Computed values

According to PET-OMat-S (machine-learned potential), MgLuIn3Tl3 (P-4m2, No. 115) (+1% equibiaxial strain in (001)) has a strain-induced change in total energy of 0.782 meV per atom and an average in-plane stress (tensile positive) of 0.451 GPa. At the GFN1-xTB (tight binding) level, Co3NiSi8 (Pmmm) (+1.5% uniaxial strain along [100]) shows a strain-induced change in total energy of 1.084 meV per atom and an applied uniaxial stress (σ > 0 for tension) of 1.864 GPa. According to PET-MAD-S 1.6 (machine-learned potential), TaNb2W4Al (P4/mmm, No. 123) (+1.2% equibiaxial strain in (110)) has a strain-induced change in total energy of 4.395 meV per atom and an average in-plane stress (tensile positive) of 3.452 GPa. According to LDA, In2GaAlO6 (P-6m2) (-1.5% uniaxial strain along [11-20]) has a strain-induced change in total energy of 1.566 meV per atom and an applied uniaxial stress (σ > 0 for tension) of -3.138 GPa. According to PBE+D3(BJ), HfSnS3Se (Cm) (-2% biaxial strain in the (001) plane) has a strain-induced change in total energy of 5.858 meV per atom and an average in-plane stress (tensile positive) of -2.034 GPa. At the PBE level, SnGeSi6 (R3m, No. 160) (+2.4% equibiaxial strain in (0001)) shows a strain-induced change in total energy of 13.51 meV per atom and an average in-plane stress (tensile positive) of 3.895 GPa. At the PBEsol level, FeNiHf2O6 (R3, No. 146) (+4.5% equibiaxial strain in (0001), other strain components zero) (remark: doubtful) shows a strain-induced change in total energy of 66.00 meV per atom. According to PET-OMAD-S (machine-learned potential), Sn2Si4CGe5 (P1, No. 1) (strained +4.5% in shear between [001] and [010]) has a strain-induced change in total energy of 5.763 meV per atom and a shear stress of 1.905 GPa.